Computed values

According to PBEsol+DMFT, TaVRuAl [F-43m, #216] has a computed band gap of 0.4 eV. At the r2SCAN+rVV10 level, a (110)-oriented surface of SrGaP [Pnma, #62] (7.7 Å film) shows a surface energy of 1.0 J/m2.